1. GeSi8C (R3m), Pb-for-Si substitution (site 1 of 8), on 1 of 32 sublattice sites: DFT (LDA) (remark: doubtful: it includes the strain energy of another functional's geometry) energy of substitution 1.71 eV